Calculated properties

r2SCAN+D4 gives alpha-MoCl₃ a magnetization M of 0.0 μB per atom.
r2SCAN+rVV10 predicts that Y₃BiSe₆ [#6] has a magnetization M of 0.0 μB per atom.